When the product adduct in the gas-phase ligand-exchange reaction of Zn(CH3)2 with AlCl3 to give Zn(CH3)Cl and Al(CH3)Cl2 (spin singlet) is calculated with ωB97M-V//ωB97X-D3(BJ) (remark: not checked against measurements), the enthalpy at 298 K relative to the separated reactants is -126.4 kJ/mol.
We ran ωB97M-V//ωB97X-D3(BJ) on the prereaction complex for the insertion IrCl3(g) + SiH2(g) → Ir(SiH2Cl)Cl2(g) (spin multiplicity 3) (remark: not checked against measurements; strong spin-orbit coupling is left out) and found that its enthalpy at 298 K relative to the separated reactants is -275.2 kJ/mol.
We ran PW6B95-D3(BJ)//ωB97X-D3(BJ) on the product complex of the gas-phase silylation HfF4 + SiH4 → Hf(SiH3)F3 + HF (singlet) (remark: not checked against measurements) and found that its enthalpy at 298 K relative to the separated reactants is 178.3 kJ/mol.
When the product complex of the gas-phase silylation WOF4 + Si2H6 → WO(SiH3)F3 + SiH3F (singlet) is calculated with PW6B95-D3(BJ)//ωB97X-D3(BJ) (remark: not checked against measurements), the enthalpy at 298 K relative to the separated reactants is -26.8 kJ/mol.
We ran ωB97M-V//ωB97X-D3(BJ) on the reactant complex of the gas-phase reaction HfCpCl3 + Si(OCH3)(OSiH3)3 → Hf(CH3O)Cl3 + Si(OSiH3)3(cyclo[CHCHCHCHCH]) (singlet; second reactant: a molecular model of a methoxy group; surface modeled: silica) (remark: not checked against measurements) and found that its enthalpy at 298 K relative to the separated reactants is -37.2 kJ/mol.
When the product-side complex in the gas-phase protolytic ligand exchange InF$_{3}$ + HI → InF$_{2}$I + HF (spin-zero state) is calculated with ωB97M-V//ωB97X-D3(BJ) (remark: not checked against measurements), the enthalpy at 298 K relative to the separated reactants is -150.1 kJ/mol.
We ran r2SCAN-D4//ωB97X-D3(BJ) on the product complex for the gas-phase silylation reaction MoO$_{2}$F$_{2}$ + SiH$_{2}$Cl$_{2}$ → MoO$_{2}$(SiHCl$_{2}$)F + HF (spin-zero state) (remark: not checked against measurements) and found that its enthalpy at 298 K relative to the separated reactants is 91.3 kJ/mol.
We ran r2SCAN-D4//ωB97X-D3(BJ) on the reactant adduct in the vapor-phase ligand-exchange step Si(OCH$_{3}$)$_{4}$ + Al(CH$_{3}$)$_{3}$ → Si(CH$_{3}$)(OCH$_{3}$)$_{3}$ + Al(CH$_{3}$O)(CH$_{3}$)$_{2}$ (spin-zero state) (remark: not checked against measurements) and found that its enthalpy at 298 K relative to the separated reactants is -76.8 kJ/mol.
We ran PW6B95-D3(BJ)//ωB97X-D3(BJ) on the reactant complex of the gas-phase ligand exchange Ru(C2H5)Cp(CO)2 + Al(CH3)2Cl → RuCpCl(CO)2 + Al(C2H5)(CH3)2 (spin-zero state) (remark: not checked against measurements) and found that its enthalpy at 298 K relative to the separated reactants is -44.4 kJ/mol.
When the product complex of the gas-phase reaction Si(CH3)3(N(CH3)2) + Si(O)(OSiH3)3 → Si(CH2)(CH3)2(N(CH3)2) + Si(OH)(OSiH3)3 (doublet; second reactant: a molecular model of a non-bridging oxygen, which is an Si-O radical; surface modeled: silica) is calculated with ωB97M-V//ωB97X-D3(BJ) (remark: not checked against measurements), the enthalpy at 298 K relative to the separated reactants is -134.7 kJ/mol.
We ran PW6B95-D3(BJ)//ωB97X-D3(BJ) on the encounter complex in the gas-phase protolytic reaction of MoO$_{2}$I$_{2}$ with HCOOH yielding MoO$_{2}$(HCOO)I and HI (spin-zero state) (remark: not checked against measurements) and found that its enthalpy at 298 K relative to the separated reactants is -42.0 kJ/mol.
When the entrance-channel complex of the gas-phase W(CO)$_{5}$ + CH$_{3}$CH$_{2}$I → W(C$_{2}$H$_{5}$)I(CO)$_{5}$ oxidative addition (spin-zero state) is calculated with ωB97M-V//ωB97X-D3(BJ) (remark: not checked against measurements), the enthalpy at 298 K relative to the separated reactants is -105.6 kJ/mol.
When a ligand-exchange intermediate for TaBr$_{5}$(g) + BH$_{3}$(g) → TaHBr$_{4}$(g) + BH$_{2}$Br(g) (in the singlet state, with the new bonds and those yet to be cleaved) is calculated with r2SCAN-D4//ωB97X-D3(BJ) (remark: not checked against measurements), the enthalpy at 298 K relative to the separated reactants is -80.1 kJ/mol.
When the product complex of the gas-phase protolysis Ir(CH2CHCH2)(CO)3 + HI → IrI(CO)3 + CH3CHCH2 (singlet) is calculated with ωB97M-V//ωB97X-D3(BJ) (remark: not checked against measurements), the enthalpy at 298 K relative to the separated reactants is -127.9 kJ/mol.
We ran ωB97M-V//ωB97X-D3(BJ) on the product complex for the gas-phase ligand-exchange reaction ReF$_{6}$ + Al(CH$_{3}$)$_{3}$ → Re(CH$_{3}$)F$_{5}$ + Al(CH$_{3}$)$_{2}$F (doublet spin state) (remark: not checked against measurements; strong spin-orbit coupling is left out) and found that its enthalpy at 298 K relative to the separated reactants is -212.0 kJ/mol.
When the product complex of the gas-phase ligand exchange TaBr5 + Al(C2H5)3 → Ta(C2H5)Br4 + Al(C2H5)2Br (singlet) is calculated with PW6B95-D3(BJ)//ωB97X-D3(BJ) (remark: not checked against measurements), the enthalpy at 298 K relative to the separated reactants is -132.3 kJ/mol.
We ran PW6B95-D3(BJ)//ωB97X-D3(BJ) on the entrance-channel complex of the gas-phase SiH2Cl2 + AlCl3 → SiHCl3 + AlHCl2 exchange reaction (spin singlet) (remark: not checked against measurements) and found that its enthalpy at 298 K relative to the separated reactants is -45.8 kJ/mol.
When the product complex of the gas-phase reaction Ru(C6H6)(chd) + Si(O)(OSiH3)3 → Ru(cyclo[CH2CHCHCHCHCH])(C6H6) + Si(OH)(OSiH3)3 (doublet; second reactant: a molecular model of a non-bridging oxygen, which is an Si-O radical; surface modeled: silica; chd: 1,3-cyclohexadiene) is calculated with PW6B95-D3(BJ)//ωB97X-D3(BJ) (remark: not checked against measurements), the enthalpy at 298 K relative to the separated reactants is -204.7 kJ/mol.
When the reactant complex of the gas-phase abstraction Ru(C6H6)(chd) + Cl → Ru(cyclo[CH2CHCHCHCHCH])(C6H6) + HCl (doublet; chd: 1,3-cyclohexadiene) is calculated with PW6B95-D3(BJ)//ωB97X-D3(BJ) (remark: not checked against measurements), the enthalpy at 298 K relative to the separated reactants is -169.7 kJ/mol.
We ran PBE0-D3(BJ)//ωB97X-D3(BJ) on the reactant complex of the gas-phase reaction Ru(C2H5)Cp(CO)2 + HOSiH2OSiH2OH → Ru(OSiH2OSiH2OH)Cp(CO)2 + C2H6 (singlet; second reactant: a molecular model of a pair of neighbouring silanols; surface modeled: silica) (remark: not checked against measurements) and found that its enthalpy at 298 K relative to the separated reactants is -29.5 kJ/mol.
We ran ωB97M-V//ωB97X-D3(BJ) on the reactant complex of the gas-phase silylation AlCl3 + SiH2Cl2 → Al(SiHCl2)Cl2 + HCl (singlet) (remark: not checked against measurements) and found that its enthalpy at 298 K relative to the separated reactants is -43.7 kJ/mol.
When a ligand-exchange intermediate for Ni(CH$_{2}$CHCH$_{2}$)$_{2}$(g) + SiH$_{2}$Cl$_{2}$(g) → Ni(CH$_{2}$CHCH$_{2}$)Cl(g) + SiH$_{2}$ClCH$_{2}$CHCH$_{2}$(g) (singlet, whose only reacting bonds are the old Ni-C and the new Ni-Cl and the new Si-C, off the path) is calculated with PBE0-D3(BJ)//ωB97X-D3(BJ) (remark: not checked against measurements), the enthalpy at 298 K relative to the separated reactants is 45.4 kJ/mol.
We ran PBE0-D3(BJ)//ωB97X-D3(BJ) on the exit-channel complex of the gas-phase WCl$_{5}$ + Si(NH$_{2}$)$_{3}$ → WCl$_{4}$ + SiCl(NH$_{2}$)$_{3}$ reaction (triplet; second reactant: a molecular model of a K centre, which is a threefold Si with an unpaired electron; surface modeled: silicon nitride) (remark: not checked against measurements; strong spin-orbit coupling is left out) and found that its enthalpy at 298 K relative to the separated reactants is -340.1 kJ/mol.
When the entrance-channel complex of the protolysis NbF5(g) + (CH3)2NNH2(g) → Nb(CH3N(CH3)NH)F4(g) + HF(g) (spin singlet) is calculated with PBE0-D3(BJ)//ωB97X-D3(BJ) (remark: not checked against measurements), the enthalpy at 298 K relative to the separated reactants is -117.3 kJ/mol.